Computed values

With optB88-vdW//r²SCAN+rVV10, we obtain for the reaction Hf(NMe2)4 → C8H23HfN4* + H* (by C-H scission; Hf(NMe2)4 = tetrakis(dimethylamido)hafnium) at a full inhibitor layer of pinacolborane (bound by HBpin → BC6H12O2* + ½ H2; 2.7 per nm²), less one molecule per cell, on bare W(110) slab (1.48 nm² cell) (remark: not checked against measurements) a transition-state energy relative to the separated reactants of -0.53 eV, a reaction barrier from the adsorbed state of 0.85 eV and a transition-state energy difference between the inhibited and uninhibited surfaces (inhibited − uninhibited, each at its best site) of 2.40 eV.
Calculations on the reaction Co(CO)3(NO) → Co(CO)2(NO)* + CO at a full inhibitor layer of (dimethylamino)trimethylsilane (bound by SiMe3(NMe2) + H* → SiC3H9* + C2H7N; 2.8 per nm²) on non-crystalline SiO₂ with 4.1 surface OH groups per square nanometer (1.45 nm² cell) with optB88-vdW//r²SCAN+rVV10 (remark: not checked against measurements; one patch of a glass that a learned potential made; the slab has a lower form) yield a transition-state energy relative to the separated reactants of 0.90 eV, a reaction barrier from the adsorbed state of 1.54 eV, a transition-state energy difference between the inhibited and uninhibited surfaces (inhibited − uninhibited, each at its best site) of 0.33 eV, a ΔEr for forming the adsorbed products from the non-interacting reactants of 0.89 eV and an E(separated products) − E(separated reactants) of 1.05 eV.